GGA-PBEsol predicts that the tetragonal Cu$_4$Sn$_2$Sr(101) surface (#140) (d$_{slab}$ = 8.4 Å) has a work function Φ of 3.93 eV.